DFT results

bare (0001)-oriented cobalt surface, ordered monolayer of the carboxylic acid C13H23F3O2 (R-COOH → RCOO* + ½ H2, R = 12,12,12-trifluorododecyl), packing density 4.76 molecules/nm², 1 per supercell by rev-vdW-DF2 (remark: not checked against measurements; uncertain by about 0.2 μB) → ΔM_spin of the FM slab upon adsorption -0.1 μB per molecule